First-principles data

(1 0 1)-oriented CaCo2Sn2 surface [I4/mmm, No. 139], 7.8 Å film | WC (remark: doubtful: it includes the strain energy of another functional's geometry) | surface energy γ 1.4 J/m^2
TaFe4Al3 [P4/mmm], (110) surface, 8.3 Å film | hybrid DFT (HSE06) (remark: doubtful: it includes the strain energy of another functional's geometry) | surface energy γ 1.2 J/m^2
(1 0 0)-oriented InLi2SbSe4 surface [I-4m2, No. 119], 11.1 Å film | DFT (r2SCAN) | surface energy γ 0.2 J/m^2
(0 0 1)-oriented CuPtSb surface [Cmce, No. 64], 12.9 Å film | HISS (remark: doubtful: it includes the strain energy of another functional's geometry) | surface energy γ 1.3 J/m^2